Calculated properties

optB88-vdW on rev-vdW-DF2 geometries predicts that an ordered monolayer of the carboxylic acid C13H26O2 (R-COOH → RCOO* + H*, R = dodecyl, H* on a surface anion) on bare monoclinic HfO2(001) (3.79 molecules per nm², 1 per cell) (remark: not checked against measurements; includes a rearrangement of the surface) has an energy change per molecule on reaction of the gas with the uncoated surface (negative if energy is released) of -3.84 eV.
RPBE//rev-vdW-DF2 gives the reaction Ru(CH3C(O)CHC(CH2)O)(acac)2* → Ru(acac)2* + CH3C(O)CHC(CH2)O* on Ru(0001) (acac: acetylacetonate) (remark: close to its periodic image, so may depend on the cell's size; the barrier may be too low, as DFT didn't follow the whole path) an Ea from the adsorbed reactant of 0.37 eV.
r²SCAN+rVV10 predicts that HNMe2 adsorbed on amorphous Si2N2O with 1.7 NH2, 3.4 OH and 3.4 NH per nm² (coverage 0.85 per nm², intact) (remark: one small patch, and a learned potential made the glass; the surface is metastable, as it has a lower form) has an energy cost of deforming the surface to its adsorbed geometry of 0.36 eV, a deformation energy of the adsorbate of 0.01 eV, an interaction energy of the strained adsorbate and surface in the distortion/interaction analysis of -1.16 eV and a nonlocal dispersion contribution to the adsorption energy of -0.20 eV.
PBEsol + dilute-defect thermodynamics gives a native Al interstitial (Alᵢ) in cubic Al₂La (Fd-3m, no. 227) (in an open site, not as a dumbbell, lowest such form found) (remark: not checked against measurements) an E_f^eff (300 °C, stoichiometric) of 3.28 eV, an apparent defect formation energy at 300 °C, 0.2 at.% excess Al of 2.78 eV and an apparent defect formation energy at 300 °C, 0.2 at.% excess La of 3.93 eV.
LAK on r²SCAN geometries gives a Ga atom (bonded to 4 O; to 5 O without the defect; 2.21 Å from the defect) at an O vacancy (charge +2; the missing O was bonded to 1 In, 1 Ga and 2 Zn; nearest metals Ga at 2.2 Å, In at 2.4 Å, Zn at 2.7 Å, Zn at 2.9 Å and Ga at 3.3 Å) in amorphous InGaZnO4 (cooled at 270 K/ps) (remark: such values missed their lab check; a learned potential made the glass) a ⁷¹Ga quadrupole coupling C_Q (eQV_zz/h) of 17.2 MHz.
r²SCAN+rVV10//rev-vdW-DF2 gives the decomposition of surface-bound MoO₂I₂ to surface-bound MoO₂I and I on Mo(110) with 10.7 coadsorbed O atoms per nm² (1.12 nm² cell) (remark: this method puts whole depositions too far uphill; the layer rearranges into a higher form than its reference, and a lower one may exist; it may split as it lands; the layer has a lower arrangement that the search missed) a reaction energy with each species adsorbed separately of -0.66 eV.
rev-vdW-DF2 with HSE06 band edges predicts that Ru on Sn's site in rutile SnO2 (P42/mnm) (with the pure elements as reservoirs) (remark: not checked against measurements) has a defect formation energy at mid-gap of 2.08 eV and an energetically most favorable charge state, Fermi level halfway between VBM and CBM of 1 e.
a mean-field microkinetic model on r²SCAN+rVV10//rev-vdW-DF2 (worse than guessing on published processes) predicts that the thermal ALD process for WSi₂ with W(C₆H₆)₂ as the first precursor and SiH₂Cl₂ as the second reactant on Si-terminated tetragonal WSi₂(112) (doses: 10 Pa for 2 s then 100 Pa for 10 s, with 5 s purges) (remark: this model missed its lab check; the model has no sink for the precursor's carbon, so any that stays limits growth; some by-products' volatility is assumed; saturation is unsure, as dense layers rebuild the surface; no growth of WSi2, with solid SiC favoured; that may be false, as this functional puts deposition too far uphill) has a net Si loading per cycle at T = 300 °C of 0.00 atoms/nm² and a net W loading per cycle at T = 300 °C of 0.00 atoms/nm².
TASK gives H_i point defect near the interface of a-ZrO₂ on a-Al₂O₃ (1.7 Å into the amorphous Al2O3 from interface 1, bonded to 1 O at charge +1, bonded to 1 Al at charge -1) (remark: one site in one model; the same calculation in HSE06 missed its lab check) an E(+1/-1) − EV, with EV of amorphous ZrO₂ of 3.47 eV.
r2SCAN meta-GGA gives Be on Si's site in alpha-quartz SiO2 (P3221) (charge -2) (remark: such values missed their lab check; the frozen core may make Si's shifts 10 to 20% too large) a mean initial-state Si 2p binding energy shift of 4 atoms at 3.0 Å from the defect centre, relative to the pristine crystal of -2.56 eV.
ωB97M(2)//PBE0-D3(BJ) gives the gas-phase reaction [Sn(OEt)2]2 → 2 Sn(OEt)2 (remark: not checked against measurements) a dissociation enthalpy (T = 298 K) of 170.8 kJ/mol.
PBE0-D3(BJ)//ωB97X-D3(BJ) gives the electron-induced dipolar dissociation of gaseous H₂SO₄ into HOSO₃⁻ and H⁺ (parent molecule: sulfuric acid) (remark: not checked against measurements) a thermochemical onset at 0 K of 13.54 eV.
DFT-LDA predicts that Gd,Ti-codoped m-Hf₀.₅Zr₀.₅O₂ (P21/c), 12.5% Gd and 6.25% Ti per cation site, compensating V_O on 3.12% of O sites (stress-free, one quasi-random Hf13Zr13Gd4Ti2O62 cell) (remark: not checked against measurements) has a tr(ε∞)/3 of 5.11.
ωB97M(2)//PBE0-D3(BJ) gives the gas-phase reaction Ru(acac)2(CO)2 + H2 → RuH(acac)(CO)2 + Hacac (acac: acetylacetonato) (remark: not checked against measurements) a ΔH_rxn at 298 K of 70.0 kJ/mol.
CCSD(T)//ωB97X-D3(BJ) predicts that the gas-phase fragmentation of CH₃CF=CH₂ into CH₃CFCH and atomic hydrogen (parent molecule: 2-fluoropropene) (remark: not checked against measurements) has a bond dissociation energy at 0 K of 4.90 eV.
r²SCAN+SOC gives Mg2Ru5B4 (Pbam) (r2SCAN structure, axes c < a < b) an a-axis ρ₀λ figure of merit in the constant-mean-free-path approximation of 33.2 ×10⁻¹⁶ Ω m², a ρλ along the b axis at constant λ of 20.3 ×10⁻¹⁶ Ω m², a ρ₀λ product along c (constant mean free path approximation) of 11.3 ×10⁻¹⁶ Ω m² and a ρλ product (constant mean free path, from the direction-averaged conductivity) of 17.9 ×10⁻¹⁶ Ω m².
r²SCAN+rVV10 predicts that lanthanum-doped wurtzite Al₀.₇₅Sc₀.₂₅N (8.33% of cation sites) ((0001) film at -1% biaxial strain, one quasi-random Al32Sc12La4N48 cell) has a mean Born effective charge of N, ⊥ c of -2.85 e and a mean Born effective charge of nitrogen parallel to the c axis of -2.97 e.
r²SCAN+rVV10 gives a free-standing (11-20) film of 12 cation layers cut from wurtzite (P63mc) AlN (bare) (remark: not checked against measurements) a surface energy per unit area (mean of both faces) of 2.74 J/m2, an energy above the bulk wurtzite phase (P63mc) of 381.0 meV per cation and an abs(E_vac(top face) − E_vac(bottom face)) of 0.00 eV.
r²SCAN+rVV10//rev-vdW-DF2 predicts that the reaction RhO(EtCp)* → Rh(EtCp)* + O* on Rh(111) (remark: this method puts whole depositions too far uphill; the slab's lower magnetic state isn't used) has a reaction energy with each species adsorbed separately of -0.28 eV.
DFT (PBEsol) predicts that monoclinic ZrO₂ (P21/c) alloyed with Al and Ta at 3.12% and 3.12% of the metal sites, respectively (stress-free, one quasi-random Zr30AlTaO64 cell) has an average low-frequency dielectric constant at constant strain of 20.8, a smallest eigenvalue of the static εr tensor at zero strain change of 17.1, an intermediate principal component of the static permittivity tensor (clamped) of 21.7 and a highest principal static k value at fixed strain of 23.6.
r²SCAN+rVV10 predicts that a substrate-free Hf₀.₅Zr₀.₅O₂ film 8 cation layers thick, cut parallel to the (011) plane of the monoclinic P21/c crystal (Hf and Zr in alternate planes, in-plane lattice relaxed, with areas as cut, bare) (remark: not checked against measurements) has a cation Bader charge averaged over cation layer 1 on both sides (layer 1 = outermost) of 2.59 e, a cation Bader charge averaged over cation layer 2 on both sides (layer 1 = outermost) of 2.65 e, a cation Bader charge averaged over cation layer 3 on both sides (layer 1 = outermost) of 2.66 e and a cation Bader charge averaged over cation layer 4 on both sides (layer 1 = outermost) of 2.66 e.
HSE06 + Boltzmann transport with a constant relaxation time gives orthorhombic Ni₂SeTaTe (Pnma, no. 62) (r2SCAN structure, axes b < a < c) (remark: the same calculation in r2SCAN missed its lab check on Hall coefficients for a constant mean free path; without dispersion, so weakly bound layers or chains may lie too far apart; a component's sign depends on the scattering that is assumed; so anisotropic that a polycrystal's value can lie far from the mean; numerically unsure, as it hardly conducts in one direction) an ordinary Hall coefficient R0 at 295 K in a weak field parallel to a (negative for electron-like carriers) of -1.32 ×10⁻¹⁰ m³/C, a normal Hall coefficient at 295 K (low field along b, negative for n-type conduction) of -5.59 ×10⁻¹⁰ m³/C, an initial slope dρ_H/dB of the ordinary Hall resistivity at 295 K for B ∥ c (negative if electron-like) of 4.44 ×10⁻¹⁰ m³/C and a low-field ordinary Hall constant at 295 K, averaged over field directions (positive if hole-like) of -0.826 ×10⁻¹⁰ m³/C.
ωB97M-V without VV10//ωB97X-D3(BJ) gives gaseous TiF(NH2) (name: amidofluorotitanium) (remark: not checked against measurements) an isotropic static electronic polarizability of 9.74 Å^3.
optB88-vdW//r²SCAN+rVV10 gives the reaction Hf(NMe2)4 → Hf(NMe2)3* + NMe2* (Hf(NMe2)4 = tetrakis(dimethylamido)hafnium) at a full inhibitor layer of HCOOH (bound by HCOOH → CHO2* + ½ H2; 6.7 per nm²) on bare (111) face of copper (1.48 nm² cell) (remark: not checked against measurements; the inhibitors move aside, over an unknown barrier) an energy change of reaction from isolated reactants to adsorbed products of -1.36 eV.